atomic I adsorbed on Co/Si-terminated CoSi(100) precovered with 1.9 (EtCp) per nm² (supercell area of 1.56 nm²) was studied in RPBE//rev-vdW-DF2 (remark: the same calculation in rev-vdW-DF2 missed its lab check on clean surfaces; the clean surface's cell may differ in width), where its change in adsorption energy from the clean surface (positive if weaker) equals 0.10 eV.
Within DD-RSH-CAM, a Bi-for-In substitution in tetragonal InAlP2 (P-4m2) (remark: a further charge may be stable) is found to have a highest stable charge of 2 e and a lowest stable charge of 0.00 e.
The reaction Si-O + H2 → Si-H + H-O of one molecule with one Si-O bond in Hf2Si2O5N2 glass (for a typical Si–O bond of 1.66 Å, with 2 O and 2 N neighbors on the attacked Si and 1 Si and 2 Hf on the leaving O, whose other bonds make angles of 92° and 97° with this bond) was studied in r2SCAN on r2SCAN+rVV10 geometries (remark: barely checked against measurements; a learned potential made the glass; other bonds change too; probably about 0.2 eV too low, to judge by coupled cluster on molecules; the search is unsure in glasses with a metal; the highest of 2 saddles), where its transition-state energy (relative to the free gas and the empty glass) equals 3.15 eV and its activation barrier (from the molecule's lowest state beside the bond) equals 2.11 eV.
gaseous TaClBr4 (name: tetrabromochlorotantalum) was studied in G0W0@ωB97X-D3(BJ)//ωB97X-D3(BJ) (remark: not checked against measurements), where its binding energy of occupied level 7 (counted from the highest, with levels of like energy grouped) equals 13.1 eV, its binding energy of occupied level 8 (counted from the highest, with levels of like energy grouped) equals 13.2 eV, its binding energy of occupied level 9 (counted from the highest, with levels of like energy grouped) equals 13.6 eV, its binding energy of occupied level 10 (counted from the highest, with levels of like energy grouped) equals 14.4 eV, its binding energy of occupied level 11 (counted from the highest, with levels of like energy grouped) equals 23.9 eV and its binding energy of occupied level 12 (counted from the highest, with levels of like energy grouped) equals 24.5 eV.